Calculated properties

According to transition-state theory on r2SCAN+rVV10, the reaction Si2Cl6 → SiCl3* + SiCl3* (dissociative adsorption; SiCl3 = trichlorosilyl) on bare MgO film surface, (100) orientation (surface cell area 1.41 nm²) (remark: this method missed its lab check on barriers) has a log10 of the rate of crossing the barrier in s⁻¹ (from the gas at 1 Torr, per free site, 400 °C) of -1.8, a log10 of the rate constant of crossing the barrier in s⁻¹ (from the start of the path, 100 °C) of 2.9, a log10 of the rate constant of crossing the barrier in s⁻¹ (from the start of the path, 200 °C) of 4.8, a log10 of the rate constant of crossing the barrier in s⁻¹ (from the start of the path, 300 °C) of 6.1 and a log10 of the rate constant of crossing the barrier in s⁻¹ (from the start of the path, 400 °C) of 7.0.
According to transition-state theory on r2SCAN+rVV10, the reaction GeH3SiH3(g) → GeH2SiH3* + H* (dissociative adsorption; GeH2SiH3 goes to the Ge rest atom and H to the Ge adatom) at an adatom and the nearest rest atom (bare Ge and bare Ge) on clean Ge(111)-2×2 with adatoms (1.66 nm² cell) (remark: this method missed its lab check on barriers; a lower path may exist) has a log10 of the rate of crossing the barrier in s⁻¹ (from the gas at 1 Torr, per free site, 300 °C) of -1.8, a log10 of the rate of crossing the barrier in s⁻¹ (from the gas at 1 Torr, per free site, 400 °C) of -1.3, a log10 of the rate of crossing the barrier in s⁻¹ (from the gas at 1 Torr, per free site, 500 °C) of -1.0, a log10 of the rate constant of crossing the barrier in s⁻¹ (from the adsorbed state, 300 °C) of 5.7, a log10 of the rate constant of crossing the barrier in s⁻¹ (from the adsorbed state, 400 °C) of 6.5 and a log10 of the rate constant of crossing the barrier in s⁻¹ (from the adsorbed state, 500 °C) of 7.1.
At the transition-state theory on HSE06-D3(BJ)//r2SCAN+rVV10 with a ωB97M-V cluster correction level, the reaction O-SiCl3* + OH → O-SiCl2(OH)* + Cl (ligand's substitution by a radical; following O-H* + SiCl4 → O-SiCl3* + HCl; the grafted Si is bonded to one O of the surface) on low-cristobalite SiO2(101) carrying 4.9 single (Q³) SiOH groups per 100 Å² (1.63 nm² surface cell) (remark: not checked against measurements; a barrierless path may exist; a lower path may exist) shows a log10 of the rate of crossing the barrier in s⁻¹ (from the gas at 1 Torr, per free site, 100 °C) of 1.4, a log10 of the rate of crossing the barrier in s⁻¹ (from the gas at 1 Torr, per free site, 200 °C) of 1.7, a log10 of the rate of crossing the barrier in s⁻¹ (from the gas at 1 Torr, per free site, 300 °C) of 1.9 and a log10 of the rate of crossing the barrier in s⁻¹ (from the gas at 1 Torr, per free site, 400 °C) of 2.1.
According to transition-state theory on HSE06-D3(BJ)//r2SCAN+rVV10 with a ωB97M-V cluster correction, the etch step (*Si)3SiBr + NH3(g) → (*Si)3Si(NH2) + HBr(g) (NH3 replacing Br) on Br-covered Si(111) with one adatom bound to each topmost Si (1.15 nm² supercell) (remark: r2SCAN+rVV10 missed its lab check on barriers) has a log10 of the rate of crossing the barrier in s⁻¹ (from the gas at 1 Torr, per free site, 25 °C) of -22.9, a log10 of the rate of crossing the barrier in s⁻¹ (from the gas at 1 Torr, per free site, 250 °C) of -12.6, a log10 of the rate of crossing the barrier in s⁻¹ (from the gas at 1 Torr, per free site, 600 °C) of -7.0 and a log10 of the rate constant of crossing the barrier in s⁻¹ (from the adsorbed state, 25 °C) of -16.4.
According to transition-state theory on ωB97M-V//r2SCAN+rVV10, the etch step CH2F2(g) → CH2 (on 2 O) + 2 F (each on 1 Ti), with the surface's Ti-O and Ti-O parted (CH2F2 breaking its C-F bond) on bare TiO2 anatase (001) (surface unit cell of 1.28 nm²) (remark: not checked against measurements; the surface is metastable, as it has a lower form) has a log10 of the rate of crossing the barrier in s⁻¹ (from the gas at 1 Torr, per free site, 25 °C) of -1.0, a log10 of the rate of crossing the barrier in s⁻¹ (from the gas at 1 Torr, per free site, 250 °C) of -0.3, a log10 of the rate of crossing the barrier in s⁻¹ (from the gas at 1 Torr, per free site, 600 °C) of 0.4, a log10 of the rate constant of crossing the barrier in s⁻¹ (from the adsorbed state, 25 °C) of -0.1, a log10 of the rate constant of crossing the barrier in s⁻¹ (from the adsorbed state, 250 °C) of 5.3 and a log10 of the rate constant of crossing the barrier in s⁻¹ (from the adsorbed state, 600 °C) of 8.2.
According to transition-state theory on ωB97M-V//r2SCAN+rVV10, the reaction Zn(CH3)2(g) → ZnCH3* + CH3* (dissociative adsorption; ZnCH3 goes to the As atom and CH3 to the Ga atom) at two top atoms that face each other across a trough (bare Ga and bare As) on clean GaAs(110) (1.35 nm² cell) (remark: r2SCAN+rVV10 missed its lab check on barriers) has a log10 of the rate of crossing the barrier in s⁻¹ (from the gas at 1 Torr, per free site, 700 °C) of 4.5, a log10 of the rate constant of crossing the barrier in s⁻¹ (from the adsorbed state, 400 °C) of 11.8, a log10 of the rate constant of crossing the barrier in s⁻¹ (from the adsorbed state, 550 °C) of 11.9 and a log10 of the rate constant of crossing the barrier in s⁻¹ (from the adsorbed state, 700 °C) of 12.0.
At the transition-state theory on HSE06-D3(BJ)//r2SCAN+rVV10 level, the reaction N-ZrCl2(NH2)* + NH3 → N-ZrCl(NH2)2* + HCl (co-reactant's ligand exchange; following N-H* + ZrCl4 → N-ZrCl3* + HCl and then N-ZrCl3* + NH3 → N-ZrCl2(NH2)* + HCl; the grafted Zr is bonded to one N and three NH2 of the surface) on β-Si3N4(0001) with 6.0 NH2 and 6.0 NH per nm² (1.50 nm² cell) (remark: r2SCAN+rVV10 missed its lab check on barriers; the products lie above the transition state) shows a log10 of the rate of crossing the barrier in s⁻¹ (from the gas at 1 Torr, per free site, 100 °C) of -4.7, a log10 of the rate of crossing the barrier in s⁻¹ (from the gas at 1 Torr, per free site, 200 °C) of -3.4, a log10 of the rate of crossing the barrier in s⁻¹ (from the gas at 1 Torr, per free site, 300 °C) of -2.5, a log10 of the rate of crossing the barrier in s⁻¹ (from the gas at 1 Torr, per free site, 400 °C) of -1.8, a log10 of the rate constant of crossing the barrier in s⁻¹ (from the adsorbed state, 100 °C) of -1.2 and a log10 of the rate constant of crossing the barrier in s⁻¹ (from the adsorbed state, 200 °C) of 1.3.
At the transition-state theory on HSE06-D3(BJ)//r2SCAN+rVV10 level, the reaction O-H* + WF6 → O-WF5* + HF (first ligand exchange) on OH-capped 4H-SiC(0001), one OH per top-layer Si atom (surface cell area 0.98 nm²) (remark: r2SCAN+rVV10 missed its lab check on barriers; a lower path may exist; on the hexagonally stacked one of this polytype's two terraces) shows a log10 of the rate of crossing the barrier in s⁻¹ (from the gas at 1 Torr, per free site, 100 °C) of -8.3, a log10 of the rate of crossing the barrier in s⁻¹ (from the gas at 1 Torr, per free site, 200 °C) of -6.6, a log10 of the rate of crossing the barrier in s⁻¹ (from the gas at 1 Torr, per free site, 300 °C) of -5.4, a log10 of the rate of crossing the barrier in s⁻¹ (from the gas at 1 Torr, per free site, 400 °C) of -4.6, a log10 of the rate constant of crossing the barrier in s⁻¹ (from the adsorbed state, 100 °C) of -1.4 and a log10 of the rate constant of crossing the barrier in s⁻¹ (from the adsorbed state, 200 °C) of 1.1.
According to transition-state theory on RPBE//r2SCAN+rVV10, the etch step CCl4(g) → CCl3 (near the surface, with no covalent bond to it) + Cl (on 1 Al), with the surface's Al-O formed, where the CCl3 is held as a cation (CCl4 breaking its C-Cl bond) on bare amorphous Al2O3 (1.11 nm² cell) (remark: not checked against measurements; one patch of a glass that a learned potential made) has a log10 of the rate of crossing the barrier in s⁻¹ (from the gas at 1 Torr, per free site, 250 °C) of -6.0 and a log10 of the rate of crossing the barrier in s⁻¹ (from the gas at 1 Torr, per free site, 600 °C) of -2.9.
At the transition-state theory on RPBE//r2SCAN+rVV10 level, the etch step (*Ge)2(*SiH)Ge• + NF3(g) → (*Ge)2(*SiH)GeF + NF2(g) (the dangling bond taking F from NF3) on (2×1)-reconstructed Si0.5Ge0.5(100) surface with each dimer atom terminated by one hydrogen atom (1.22 nm² supercell) (remark: r2SCAN+rVV10 missed its lab check on barriers; one random arrangement of the alloy; semilocal DFT tends to lower or remove radicals' barriers) shows a log10 of the rate of crossing the barrier in s⁻¹ (from the gas at 1 Torr, per free site, 25 °C) of -0.2, a log10 of the rate of crossing the barrier in s⁻¹ (from the gas at 1 Torr, per free site, 250 °C) of 1.3 and a log10 of the rate of crossing the barrier in s⁻¹ (from the gas at 1 Torr, per free site, 600 °C) of 2.3.
According to transition-state theory on r2SCAN+rVV10, the ligand transfer F* + SiI4 → I* + SiFI3, which hands I to a top Hf atom (originally bonded to 6 F) on (100) HfF4 (surface unit cell of 1.52 nm²) (remark: this method missed its lab check on barriers) has a log10 of the rate of crossing the barrier in s⁻¹ (from the gas at 1 Torr, per free site, 150 °C) of -4.0, a log10 of the rate of crossing the barrier in s⁻¹ (from the gas at 1 Torr, per free site, 250 °C) of -3.5, a log10 of the rate of crossing the barrier in s⁻¹ (from the gas at 1 Torr, per free site, 350 °C) of -3.0, a log10 of the rate constant of crossing the barrier in s⁻¹ (from the adsorbed state, 150 °C) of 1.4, a log10 of the rate constant of crossing the barrier in s⁻¹ (from the adsorbed state, 250 °C) of 3.4 and a log10 of the rate constant of crossing the barrier in s⁻¹ (from the adsorbed state, 350 °C) of 4.8.
At the transition-state theory on RPBE//r2SCAN+rVV10 level, the etch step CCl4(g) → CCl3 (near the surface, with no covalent bond to it) + Cl (on 1 W), where the CCl3 is held as a cation (CCl4 breaking its C-Cl bond) on m-WO3(001), clean surface (surface unit cell of 1.08 nm²) (remark: not checked against measurements; the saddle may be that of another motion) shows a log10 of the rate of crossing the barrier in s⁻¹ (from the gas at 1 Torr, per free site, 25 °C) of -29.4, a log10 of the rate of crossing the barrier in s⁻¹ (from the gas at 1 Torr, per free site, 250 °C) of -15.9 and a log10 of the rate of crossing the barrier in s⁻¹ (from the gas at 1 Torr, per free site, 600 °C) of -8.6.
According to transition-state theory on rev-vdW-DF2//r2SCAN+rVV10, the reaction O-ZnMe* + H2O → O-Zn(OH)* + CH4 (co-reactant's ligand exchange; following O-H* + ZnMe2 → O-ZnMe* + CH4; the grafted Zn is bonded to one O and two OH of the surface) on β-phase Ga2O3(010) surface after hydroxylation, with areal densities of 5.8 nm⁻² for terminal OH and 5.8 nm⁻² for bridging OH (surface cell area 1.37 nm²) (remark: r2SCAN+rVV10 missed its lab check on barriers) has a log10 of the rate of crossing the barrier in s⁻¹ (from the gas at 1 Torr, per free site, 100 °C) of -3.8, a log10 of the rate of crossing the barrier in s⁻¹ (from the gas at 1 Torr, per free site, 200 °C) of -2.8, a log10 of the rate of crossing the barrier in s⁻¹ (from the gas at 1 Torr, per free site, 300 °C) of -2.1, a log10 of the rate of crossing the barrier in s⁻¹ (from the gas at 1 Torr, per free site, 400 °C) of -1.6, a log10 of the rate constant of crossing the barrier in s⁻¹ (from the adsorbed state, 100 °C) of -1.2 and a log10 of the rate constant of crossing the barrier in s⁻¹ (from the adsorbed state, 200 °C) of 1.7.
According to transition-state theory on RPBE//r2SCAN+rVV10, the etch step SOCl2(g) → 2 Cl (each on 1 In) + SO (on 1 In and 1 P) (SOCl2 breaking its S-Cl bond) on unpassivated InP(110) surface (surface unit cell of 1.47 nm²) (remark: not checked against measurements; a lower path may exist) has a log10 of the rate of crossing the barrier in s⁻¹ (from the gas at 1 Torr, per free site, 600 °C) of -0.6.
At the transition-state theory on RPBE//r2SCAN+rVV10 level, the reaction N-H* + BCl3 → N-BCl2* + HCl (first ligand exchange) on TiN(111) capped by a complete NH layer occupying the next N layer's sites (surface cell area 0.93 nm²) (remark: r2SCAN+rVV10 missed its lab check on barriers; this method's largest rise lies between other states) shows a log10 of the rate of crossing the barrier in s⁻¹ (from the gas at 1 Torr, per free site, 100 °C) of -10.4, a log10 of the rate of crossing the barrier in s⁻¹ (from the gas at 1 Torr, per free site, 200 °C) of -7.9, a log10 of the rate of crossing the barrier in s⁻¹ (from the gas at 1 Torr, per free site, 300 °C) of -6.1 and a log10 of the rate of crossing the barrier in s⁻¹ (from the gas at 1 Torr, per free site, 400 °C) of -4.9.
At the transition-state theory on HSE06-D3(BJ)//r2SCAN+rVV10 level, the reaction O-Zr(C5H5)(NMe2)2* + H2O → O-Zr(C5H5)(NMe2)(OH)* + HNMe2 (co-reactant's ligand exchange; following O-H* + ZrCp(NMe2)3 → O-Zr(C5H5)(NMe2)2* + HNMe2; the grafted Zr is bonded to two O of the surface) on amorphous InGaZnO4 with a surface OH concentration of 6.9 per nm² (surface cell area 1.16 nm²) (remark: r2SCAN+rVV10 missed its lab check on barriers; a higher saddle may lie on the way; a lower path may exist; one patch of a glass that a learned potential made; the products lie above the transition state; the saddle may be that of another motion) shows a log10 of the rate of crossing the barrier in s⁻¹ (from the gas at 1 Torr, per free site, 200 °C) of 3.2, a log10 of the rate of crossing the barrier in s⁻¹ (from the gas at 1 Torr, per free site, 300 °C) of 3.1, a log10 of the rate of crossing the barrier in s⁻¹ (from the gas at 1 Torr, per free site, 400 °C) of 3.0, a log10 of the rate constant of crossing the barrier in s⁻¹ (from the adsorbed state, 100 °C) of 3.0, a log10 of the rate constant of crossing the barrier in s⁻¹ (from the adsorbed state, 200 °C) of 5.2 and a log10 of the rate constant of crossing the barrier in s⁻¹ (from the adsorbed state, 300 °C) of 6.6.
At the transition-state theory on r2SCAN+rVV10 level, the reaction PH3(g) → PH2* + H* (dissociative adsorption) at two neighbouring top atoms (bare C and bare C) on otherwise H-covered diamond(111) (0.88 nm² cell) (remark: this method missed its lab check on barriers; a spin crossing wasn't calculated; a structure isn't fully relaxed; its electronic state is in doubt) shows a log10 of the rate of crossing the barrier in s⁻¹ (from the gas at 1 Torr, per free site, 700 °C) of 4.3, a log10 of the rate of crossing the barrier in s⁻¹ (from the gas at 1 Torr, per free site, 900 °C) of 4.3 and a log10 of the rate of crossing the barrier in s⁻¹ (from the gas at 1 Torr, per free site, 1100 °C) of 4.2.
At the transition-state theory on r2SCAN+rVV10 level, the reaction H2 → H* + H* (dissociative adsorption) on bare Cu(110) (1.08 nm² cell) (remark: this method missed its lab check on barriers) shows a log10 of the rate of crossing the barrier in s⁻¹ (from the gas at 1 Torr, per free site, 100 °C) of 0.9, a log10 of the rate of crossing the barrier in s⁻¹ (from the gas at 1 Torr, per free site, 200 °C) of 1.6, a log10 of the rate of crossing the barrier in s⁻¹ (from the gas at 1 Torr, per free site, 300 °C) of 2.1 and a log10 of the rate of crossing the barrier in s⁻¹ (from the gas at 1 Torr, per free site, 400 °C) of 2.4.
At the transition-state theory on ωB97M-V//r2SCAN+rVV10 level, the reaction PH3(g) + CH3* → PH2* + CH4(g) (exchange with a surface group; the molecule's H atom bonds to the surface group's C atom, and the rest of the molecule stays on the surface) at a surface In atom on otherwise bare InAs(110) (with an H-terminated As neighbour, 1.57 nm² supercell) (remark: not checked against measurements) shows a log10 of the rate of crossing the barrier in s⁻¹ (from the gas at 1 Torr, per free site, 400 °C) of -2.3, a log10 of the rate of crossing the barrier in s⁻¹ (from the gas at 1 Torr, per free site, 550 °C) of -1.5, a log10 of the rate of crossing the barrier in s⁻¹ (from the gas at 1 Torr, per free site, 700 °C) of -0.9, a log10 of the rate constant of crossing the barrier in s⁻¹ (from the adsorbed state, 400 °C) of 2.4, a log10 of the rate constant of crossing the barrier in s⁻¹ (from the adsorbed state, 550 °C) of 4.1 and a log10 of the rate constant of crossing the barrier in s⁻¹ (from the adsorbed state, 700 °C) of 5.2.
According to transition-state theory on RPBE//r2SCAN+rVV10, the reaction NH3 → NH2* + H* (dissociative adsorption) on clean Ni(111) (surface cell area 0.83 nm²) (remark: r2SCAN+rVV10 missed its lab check on barriers) has a log10 of the rate of crossing the barrier in s⁻¹ (from the gas at 1 Torr, per free site, 200 °C) of -7.6, a log10 of the rate of crossing the barrier in s⁻¹ (from the gas at 1 Torr, per free site, 300 °C) of -5.8, a log10 of the rate of crossing the barrier in s⁻¹ (from the gas at 1 Torr, per free site, 400 °C) of -4.5, a log10 of the rate constant of crossing the barrier in s⁻¹ (from the adsorbed state, 100 °C) of -5.2, a log10 of the rate constant of crossing the barrier in s⁻¹ (from the adsorbed state, 200 °C) of -1.5 and a log10 of the rate constant of crossing the barrier in s⁻¹ (from the adsorbed state, 300 °C) of 0.9.
According to transition-state theory on rev-vdW-DF2//r2SCAN+rVV10, the reaction NH3(g) + CH3* → NH2* + CH4(g) (exchange with a surface group; the molecule's H atom bonds to the surface group's C atom, and the rest of the molecule stays on the surface) at a surface Al atom next to Ga on otherwise H-covered GaN(0001) (H on three top atoms in four, a neighbouring Ga bears H, 1.05 nm² cell) (remark: not checked against measurements) has a log10 of the rate of crossing the barrier in s⁻¹ (from the gas at 1 Torr, per free site, 700 °C) of 4.9, a log10 of the rate of crossing the barrier in s⁻¹ (from the gas at 1 Torr, per free site, 900 °C) of 4.5, a log10 of the rate of crossing the barrier in s⁻¹ (from the gas at 1 Torr, per free site, 1100 °C) of 4.2, a log10 of the rate constant of crossing the barrier in s⁻¹ (from the adsorbed state, 700 °C) of 7.4, a log10 of the rate constant of crossing the barrier in s⁻¹ (from the adsorbed state, 900 °C) of 8.4 and a log10 of the rate constant of crossing the barrier in s⁻¹ (from the adsorbed state, 1100 °C) of 9.1.
At the transition-state theory on r2SCAN+rVV10 level, the reaction O-AlMe2* + H2O → O-AlMe(OH)* + CH4 (co-reactant's ligand exchange; following O-H* + AlMe3 → O-AlMe2* + CH4; the grafted Al is bonded to one O and one OH of the surface) on amorphous Ta2O5 surface with 4.7 OH groups per square nanometer (1.27 nm² surface cell) (remark: this method missed its lab check on barriers; a lower path may exist; one patch of a glass that a learned potential made) shows a log10 of the rate of crossing the barrier in s⁻¹ (from the gas at 1 Torr, per free site, 200 °C) of 0.8, a log10 of the rate of crossing the barrier in s⁻¹ (from the gas at 1 Torr, per free site, 300 °C) of 0.9, a log10 of the rate of crossing the barrier in s⁻¹ (from the gas at 1 Torr, per free site, 400 °C) of 0.9, a log10 of the rate constant of crossing the barrier in s⁻¹ (from the adsorbed state, 100 °C) of -0.6, a log10 of the rate constant of crossing the barrier in s⁻¹ (from the adsorbed state, 200 °C) of 2.1 and a log10 of the rate constant of crossing the barrier in s⁻¹ (from the adsorbed state, 300 °C) of 3.8.
At the transition-state theory on HSE06-D3(BJ)//r2SCAN+rVV10 level, the reaction InCH3(g) + H* → InH(CH3)* (insertion in a surface bond) at a surface N atom on hydrogen-covered AlN(000-1) (top layer 75% H-covered, surface cell of 1.00 nm²) (remark: not checked against measurements) shows a log10 of the rate of crossing the barrier in s⁻¹ (from the gas at 1 Torr, per free site, 1100 °C) of 1.7, a log10 of the rate of crossing the barrier in s⁻¹ (from the gas at 1 Torr, per free site, 1350 °C) of 2.0, a log10 of the rate of crossing the barrier in s⁻¹ (from the gas at 1 Torr, per free site, 1600 °C) of 2.2, a log10 of the rate constant of crossing the barrier in s⁻¹ (from the adsorbed state, 1100 °C) of 7.7, a log10 of the rate constant of crossing the barrier in s⁻¹ (from the adsorbed state, 1350 °C) of 8.6 and a log10 of the rate constant of crossing the barrier in s⁻¹ (from the adsorbed state, 1600 °C) of 9.3.
At the transition-state theory on HSE06-D3(BJ)//r2SCAN+rVV10 level, the reaction GeH4(g) + H* → GeH3* + H2(g) (exchange with a surface group; the molecule's Ge atom gives one of its own H atoms to the leaving group, and takes the surface's) at a surface N atom on H/GaN(000-1) (fractional H surface coverage 0.75, slab supercell with 1.05 nm² surface area per side) (remark: not checked against measurements; a lower path may exist) shows a log10 of the rate of crossing the barrier in s⁻¹ (from the gas at 1 Torr, per free site, 700 °C) of -5.8, a log10 of the rate of crossing the barrier in s⁻¹ (from the gas at 1 Torr, per free site, 900 °C) of -3.5, a log10 of the rate of crossing the barrier in s⁻¹ (from the gas at 1 Torr, per free site, 1100 °C) of -1.7, a log10 of the rate constant of crossing the barrier in s⁻¹ (from an intermediate, 700 °C) of -1.8, a log10 of the rate constant of crossing the barrier in s⁻¹ (from an intermediate, 900 °C) of 1.0 and a log10 of the rate constant of crossing the barrier in s⁻¹ (from an intermediate, 1100 °C) of 3.0.